BaSrNb2O6 [Fm-3m] by GGA-PBEsol -> bulk modulus B0 189 GPa